First-principles data

Crystal & System & Functional & Remark & Result \\
\hline
α-cristobalite SiO2(101) at a single-silanol coverage of 4.9 groups/nm² & etch step (*O)3SnF + HCl(g) → (*O)2SnClF···*OH (HCl adding across the Sn-O back bond; Sn in place of the reacting Si atom), 1.63 nm² surface cell & rev-vdW-DF2//r2SCAN+rVV10 & r2SCAN+rVV10 missed its lab check on barriers & Ea (from the adsorbed state) 0.24 eV; energy of the transition state with respect to the infinitely separated reactants -0.23 eV; ΔE‡_rev 0.74 eV \\
dimerized Si(100)-(2×1) with one terminal Si-F bond per dimer atom & etch step (*Si)2(*SiF)SiF + HF(g) → (*Si)2SiF2 + *SiHF (HF breaking the Si-Si dimer bond; biaxially strained by -2%), 1.14 nm² surface cell & HSE06-D3(BJ)//r2SCAN+rVV10 & r2SCAN+rVV10 missed its lab check on barriers & Ea (from the adsorbed state) 1.61 eV; energy of the transition state with respect to the infinitely separated reactants 1.30 eV; ΔE‡_rev 2.61 eV; overall Ea (max. rise from any state to a later state) 1.61 eV \\
Si0.5Ge0.5(100)-(2×1), with one H on each dimer atom & etch step (*Ge)Ge(OH)3 + H2O(g) → *GeH + Ge(OH)4(g) (H2O breaking the last Ge-Ge back bond; once the site has reacted with 2 H2O), 1.22 nm² surface cell & ωB97M-V//r2SCAN+rVV10 with a CCSD(T) cluster correction & r2SCAN+rVV10 missed its lab check on barriers; one random arrangement of the alloy & Ea from the adsorbed state 1.91 eV; ETS − E_separated reactants 1.48 eV; reverse barrier height referenced to the adsorbed products 1.78 eV \\
a-Si3N4 with an areal density of 4.3 per nm² for NH2 and 4.3 per nm² for NH & reaction N-H* + Hf(OiPr)4 → N-Hf(OiPr)3* + iPrOH (Hf(OiPr)4 = tetraisopropoxohafnium) at a full inhibitor layer of acetylacetone (enol) (bound by Hacac + NH2* → C5H7O2* + NH3; 3.4 per nm²), less one molecule per cell,, 1.16 nm² supercell & rev-vdW-DF2//r2SCAN+rVV10 & not checked against measurements; crowded by its periodic images; from a constrained structure, not a true saddle; its edge-sharing tetrahedra may be unusually reactive; one patch of a glass that a learned potential made; the slab has a lower form & activation barrier relative to the adsorbed state 2.99 eV \\